Computed values

crystal	symmetry	system	method	remark	result	expt.
rhombohedral ordered LiTa$_{0.125}$Nb$_{0.875}$O$_{3}$	R3	Nb 3d5/2 core-level photoemission	HSE06	-	binding energy below the valence band edge 202.71 eV	-
RbNaLi6Si2O8	C2/m	holes	r2SCAN + spin-orbit coupling	The holes are so heavy that they may hop rather than move in bands, which the calculation assumes	maximum PF/τ at 300 K 6.4 ×10¹⁰ W/(m K² s); maximum PF/τ at 600 K 7.3 ×10¹⁰ W/(m K² s); maximum PF/τ at 900 K 7.7 ×10¹⁰ W/(m K² s)	-
chalcopyrite CdGeP$_{2}$	I-42d	-	r2SCAN	-	electron Fröhlich coupling constant 0.103; electron polaron stabilization energy 4.0 meV; electron polaron mass 0.11 mₑ; Fröhlich α (holes) 0.167; hole polaron binding energy 6.5 meV; mean polar LO phonon energy 39 meV	-
trigonal Ag1 O6 Sb1 W1	P-31c	at a temperature of 300 K	r2SCAN	-	lattice contribution to the thermal conductivity along a within one grain of size 100 nm 2.5 W/mK; intragrain lattice thermal conductivity along b for a grain size of 100 nm 2.5 W/mK; c-axis lattice thermal conductivity of a single 100 nm grain 0.74 W/mK	-
tetragonal HfH$_{2}$	-	-	r2SCAN	-	formation energy -0.53 eV per atom	formation enthalpy -133 kJ/mol (298 K)
tetragonal Ge	P4$_{3}$2$_{1}$2	at a temperature of 300 K	r2SCAN	-	100 × F$_{cubic}$/F$_{harmonic}$ at classical thermal displacements 17; Γ$_{4ph}$ as a percentage of Γ$_{total}$ for heat-carrying phonons 6; wave-like tunneling share of κ$_{L}$ in percent 0.00	-
triclinic Ba1 Fe2 O8 P2	P1	-	r2SCAN+U and HSE06	signs depend on the cell's orientation	piezoelectric tensor component e$_{11}$ 0.15 C/m²; piezoelectric tensor component e$_{12}$ -0.05 C/m²; piezoelectric tensor component e$_{13}$ -0.01 C/m²; piezoelectric tensor component e$_{14}$ 0.05 C/m²; piezoelectric tensor component e$_{15}$ 0.05 C/m²; piezoelectric tensor component e$_{16}$ -0.08 C/m²	-
monoclinic ordered AgAlTe$_{1.5}$S$_{0.5}$	C2	-	r2SCAN+rVV10 and r2SCAN	signs depend on the cell's orientation	piezoelectric tensor component e$_{14}$ -0.06 C/m²; piezoelectric tensor component e$_{16}$ -0.10 C/m²; piezoelectric tensor component e$_{21}$ -0.13 C/m²; piezoelectric tensor component e$_{22}$ 0.03 C/m²; piezoelectric tensor component e$_{23}$ 0.26 C/m²; piezoelectric tensor component e$_{25}$ 0.09 C/m²	-
monoclinic Hf2 Mg3 N6 Zr1	C2/m	at a temperature of 600 K	r2SCAN	-	phonon frequency at 50% of cumulative κ$_{lat}$ (grain size 100 nm) 106 cm⁻¹; phonon frequency at 90% of cumulative κ$_{lat}$ (grain size 100 nm) 420 cm⁻¹	-
ScPSe4	P-1	electrons	HSE06 + spin-orbit coupling	-	maximum PF/τ at 300 K 7.1 ×10¹⁰ W/(m K² s); maximum PF/τ at 600 K 15 ×10¹⁰ W/(m K² s); maximum PF/τ at 900 K 21 ×10¹⁰ W/(m K² s)	-
monoclinic Cr2 Hf1 O9 Sr3	C2	-	r2SCAN+U and HSE06	signs depend on the cell's orientation	piezoelectric constant d14 2.4 pC/N; piezoelectric constant d16 -3.0 pC/N; piezoelectric constant d21 0.0 pC/N; piezoelectric constant d22 -3.7 pC/N; piezoelectric constant d23 1.0 pC/N; piezoelectric constant d25 2.7 pC/N	-
orthorhombic O7 Ti2 Y2	Cmc2$_{1}$	-	r2SCAN	-	elastic tensor component C$_{11}$ 282 GPa; elastic tensor component C$_{12}$ 121 GPa; elastic tensor component C$_{13}$ 174 GPa; elastic tensor component C$_{22}$ 226 GPa; elastic tensor component C$_{23}$ 95.8 GPa; elastic tensor component C$_{33}$ 193 GPa	-
Cu2ZnSiTe2Se2	C2	-	HSE06 + spin-orbit coupling	-	intrinsic Seebeck coefficient at 600 K with DOS scattering -935 μV/K; intrinsic Seebeck coefficient at 900 K with DOS scattering -621 μV/K	-
Heusler Ru$_{2}$TiSn	Fm-3m	holes	r2SCAN + spin-orbit coupling	The undoped crystal's own electrons and holes change the coefficient by 10 μV/K or more up to 10¹⁹ per cm³ at 300 K, up to 10¹⁹ at 600 K and up to 10²⁰ at 900 K, and the second set's often at heavier doping and lower temperature too. Those values hang on the gap, and on giving electrons and holes the same relaxation time. HSE06 gives these bands a gap of 0.66 eV	thermopower S with 1e+18 carriers/cm³ at 300 K 181 μV/K; thermopower S with 1e+19 carriers/cm³ at 300 K 189 μV/K; thermopower S with 1e+20 carriers/cm³ at 300 K 65 μV/K	-
chalcopyrite InGaP2	I-42d	-	r2SCAN + spin-orbit coupling	-	intrinsic σ/τ at 900 K 0.00032 ×10¹⁸ per Ω m s	-
GeSi	P-6m2	at 600 K	r2SCAN	-	frequency below which phonons contribute 50% of κ$_{L}$ 64 cm⁻¹; frequency below which phonons contribute 90% of κ$_{L}$ 135 cm⁻¹	-